Simulation summary

Formula; System; Theory; Remark; Core-level C 1s binding-energy shift (relative to C bonded to 3 H and C in gaseous AlEt2Cl, a mean over 2 such atoms) [eV]
(101) face of alpha-cristobalite SiO₂ carrying 4.9 hydroxyls per square nanometre as single silanols; "C atom (bonded to 3 H and C; 1.4 Å above the adsorbate-free surface's top heavy atom) of intact adsorbed AlEt2Cl, coverage 0.61 × 10¹⁴ cm⁻²"; HSE06 ΔSCF on r2SCAN+rVV10 geometries; not checked against measurements; -0.72